DFT results

formula	space group	case	functional	calculated band-gap energy [eV]
cubic PbCaZrHfO6	F-43m, #216	-	TASK	4.40
hexagonal Mg5In	P-62m, #189	+1.5% strain applied along the [0001] axis	DFT (LDA)	0.00